Calculated properties

a collision-limit estimate on r²SCAN-D4//PBE0-D3(BJ) predicts that the gas-phase reaction AlMe2(NEt2) → AlMe(NEt2) + Me (remark: not checked against measurements) has a log10 of an upper bound on the high-pressure rate constant in s⁻¹ (200 °C) of -17.1, a log10 of an upper bound on the high-pressure rate constant in s⁻¹ (300 °C) of -10.9 and a log10 of an upper bound on the high-pressure rate constant in s⁻¹ (400 °C) of -6.5.
PBEsol gives wurtzite AlN with Mg on 25% of the cation sites and Si on 25% of the cation sites (stress-free, one quasi-random Al24Mg12Si12N48 cell, uniform polarization reversal through the layered hexagonal structure) (remark: the same calculation in r2SCAN+rVV10 missed its lab check; real films switch at far lower fields) an intrinsic coercive field from the path's steepest slope (forward) of 31.0 MV/cm and an intrinsic coercive field from the path's steepest slope (backward) of 28.8 MV/cm.
PBEsol predicts that antisite mixing between the sublattices of ruthenium monoaluminide (space group Pm-3m, #221) (LRO parameter 0.91, ordered = 1, random = 0) has a root-mean-square displacement of the atoms from their lattice sites of 0.08 Å and a largest principal strain against the perfect crystal at equal volume (in any cell, uncertain by up to 2 points) of 0.3 %.
r²SCAN+rVV10 gives one Bi atom on free-standing monolayer 1T-PtS2 with two S vacancies, one in each face and as close as they can be (where it lands) (remark: this method missed its lab check) a distance from the sheet's mid-plane of 1.86 Å.
r2SCAN predicts that a Ga atom (bonded to 5 O; 3.50 Å from the defect) at interstitial H (charge +1; as a hydroxyl; nearest metals Ga at 2.5 Å, Ga at 2.7 Å, Ga at 2.8 Å, Ga at 2.8 Å and Ga at 2.8 Å) in amorphous Ga2O3 (remark: such values missed their lab check; a learned potential made the glass) has a quadrupole coupling C_Q of ⁷¹Ga of 16.0 MHz and a field-gradient asymmetry η of 0.51.
transition-state theory on rev-vdW-DF2//r²SCAN+rVV10 gives the reaction C2H5O* + H2 → EtOH + H* at a full inhibitor layer of ethanol (bound by EtOH + OH* → C2H5O* + H2O; 4.1 per nm²) on amorphous TiO2 with 4.1 OH/nm² (1.46 nm² supercell, gas pressure 10 Pa) (remark: r2SCAN+rVV10 missed its lab check on layers' densities and losses; one patch of a glass that a learned potential made) a Arrhenius activation energy of the reaction from the adsorbed state (250 °C) of 1.39 eV, a log10 of the rate constant of the reaction from the adsorbed state in s⁻¹ (250 °C) of -3.4, a log10 of the reverse rate constant in s⁻¹ (250 °C) of 12.3 and a log10 of the reaction probability per collision (250 °C) of -16.2.
ωB97M-V/C-PCM//B3LYP-D4 predicts that the aqueous cleavage of the Si-O bond of Si(OH)3-OSiH3 (a cluster model of SiO2) by two HF (3 further explicit waters, etchant at 1 mol/L, its parts already together, associative path) (remark: this method missed its lab check) has a Gibbs energy barrier at 25 °C (largest rise from the reactants or any minimum reached first) of 66.3 kJ/mol and a log10 of the Eyring rate per bond in s⁻¹ (25 °C, 1 mol/L of preassociated etchant) of 1.2.
PBEsol gives polar orthorhombic (Pca21) Hf0.5Zr0.5O2 with In on 12.5% of the cation sites and Ta on 12.5% of the cation sites (stress-free, one quasi-random Hf12Zr12In4Ta4O64 cell, single domain, axis 1 the long one and 3 along the polarization as counted from fluorite) (remark: not checked against measurements) a piezoelectric constant e33 of -1.62 C/m², a piezoelectric constant e31 of -2.29 C/m², a piezoelectric constant e32 of -1.63 C/m², a piezoelectric constant e15 of -0.34 C/m² and a piezoelectric constant e24 of 0.66 C/m².
LAK on r²SCAN geometries predicts that a Ga atom (bonded to 4 O; 3.99 Å from the defect) at interstitial H (charge -1; as a hydroxyl; nearest metals In at 2.5 Å, In at 2.7 Å, Zn at 2.7 Å, In at 2.7 Å and In at 2.9 Å) in underdense amorphous InGaZnO4 of density 5.53 g/cm³ (remark: such values missed their lab check; a learned potential made the glass; metals trap two of the electrons, and in HSE06 such forms are almost never as stable as charge +1; includes a lasting rearrangement of the glass) has a quadrupole coupling C_Q of ⁷¹Ga of -25.3 MHz.
RPBE//rev-vdW-DF2 predicts that RhF* + H* → Rh* + HF* on RhAl(110) (mixed Al/Rh termination) (remark: this method puts whole depositions too far uphill) has a reaction energy (each species adsorbed separately) of 0.36 eV.
r2SCAN predicts that Os2Al3-type Ru2Al3(110) with one adsorbed H atom per cell (155 Å² surface cell) (remark: not checked against measurements) has a fraction of reflected electrons that keep their in-plane wavevector of 0.82 and a fraction of electrons reflected into another band of 0.41.
LAK + Boltzmann transport with a constant relaxation time gives YMgZn (space group P-62m) (r2SCAN structure) (remark: the same calculation in r2SCAN missed its lab check on Hall coefficients for a constant mean free path; so anisotropic that a polycrystal's value can lie far from the mean) an ordinary weak-field Hall coefficient at 295 K (negative if electron-like) (field along a) of 1.60 ×10⁻¹⁰ m³/C, an ordinary weak-field Hall coefficient at 295 K (negative if electron-like) (field along c) of 13.3 ×10⁻¹⁰ m³/C and an ordinary weak-field Hall coefficient at 295 K (negative if electron-like) (averaged over directions) of 5.50 ×10⁻¹⁰ m³/C.
r²SCAN+rVV10 gives a free-standing (211) film of 5 cation layers cut from antipolar orthorhombic (Pbca) ZrO2 (indexed on a 10.1 × 5.3 × 5.1 Å cell, with 4 H2O taken up on each face per 91 Å² cell) (remark: not checked against measurements) a mean bond length of OH bound to 2 cations (at the surface) of 2.23 Å, a mean Bader charge of OH bound to 2 cations (at the surface) of -0.70 e, a mean bond length of H2O bound to 1 cation (at the surface) of 2.32 Å and a mean Bader charge of H2O bound to 1 cation (at the surface) of 0.01 e.
HSE06 on r²SCAN geometries gives an In atom (bonded to 5 O; 2.52 Å from the defect) at interstitial H (charge -1; as a hydroxyl; nearest metals Zn at 2.5 Å, In at 2.5 Å, Zn at 2.6 Å, Zn at 2.6 Å and In at 2.7 Å) in amorphous 1:1:4 indium-gallium-zinc oxide (remark: such values missed their lab check, which had only other elements; a learned potential made the glass; it may ionize in a larger cell; metals trap two of the electrons, and in HSE06 such forms are almost never as stable as charge +1; includes a lasting rearrangement of the glass) a quadrupole coupling C_Q of ¹¹⁵In of -93 MHz.
ωB97M-V//ωB97X-D3(BJ) predicts that the ReF3⁺ + F + 2e⁻ channel in electron ionization of gaseous ReF4 (remark: not checked against measurements) has a thermochemical threshold energy at 0 K of 13.58 eV.
PBEsol predicts that Co substituting for Si at the coincidence interface of B20 CoSi(001) with Ti(0001) (area per antisite 1.15 nm², commensurate at 6:15 surface cells, twist angle of 0°, in-plane strains of 3.4% and -0.5% in Ti) (remark: the same calculation in r2SCAN missed its lab check; an idealized interface, with no sites tried inside the Ti; the partner has distorted; a lower structure may exist; the interface was relaxed in a higher electronic state; the conductor would break within itself first) has a Rice-Wang change in the work of separation per antisite atom (negative if embrittling) (antisite atom on the CoSi fracture surface) of 0.33 eV.